Simulation summary

Formula & Symmetry & System & Theory & Remark & Vertical emission energy for radiative electron capture at charge state +2 [eV] & Vertical absorption energy for exciting an electron from the defect at charge +1 to the conduction band [eV] & Vertical emission energy for recombination of a valence band hole with the defect in charge state +1 [eV] & E_opt (vertical), hole photoionization to the valence band from charge +2 [eV] \\
\hline
wurtzite GaN & P63mc, no. 186 & Zn_Ga-V_N pair, net spin moment: 0 μB for charge +2, 1 μB for charge +1 & HSE & one charge is never the lowest (negative U); such energies were too low in their lab check & 1.25 & 3.12 & 0.10 & 1.96 \\